First-principles data

With one-shot HSE06 on r2SCAN+rVV10 orbitals and geometries, we obtain for a free-standing (101) slab of nonpolar orthorhombic (Pbcn) Hf$_{0.5}$Zr$_{0.5}$O$_2$ with 8 cation layers (Miller indices referred to a 4.9 × 5.7 × 5.2 Å cell, alternating Hf and Zr planes, 3 H$_2$O adsorbed per 41 Å² cell on each surface) (remark: this method missed its lab check; sensitive to the arrangement of H; the k-mesh can miss a band edge) an ionisation energy (from the bulk band edge, mean of both faces) of 7.09 eV.